{"compound": "zirconium oxide (ZrO2)", "space_group": "P42/nmc", "system": "uniaxially strained by -2% along [001]", "method": "r²SCAN", "a-axis length [Å]": 3.609, "cell length c [Å]": 5.123, "D_calc [g/cm3]": 6.132, "mean nearest-neighbor separation [Å]": 2.082, "minimum first-shell coordination distance d_min of O [Å]": 2.082, "longest O bond length in the first coordination shell [Å]": 2.082, "lab value": "unstrained ZrO2 (tetragonal, P42/nmc): a = 5.11 Å (face-centred fluorite-type cell), density 6.13 g/cm³"}
{"compound": "zirconium silver silicide (ZrAgSi)", "space_group": "P-6m2", "method": "PET-OMAD-S (machine-learned potential)", "G_Hill [GPa]": 61.72, "Young's modulus (Voigt–Reuss–Hill average) [GPa]": 160.5, "C11 [GPa]": 233.0, "C12 [GPa]": 112.8, "C13 [GPa]": 103.1, "C33 [GPa]": 144.4}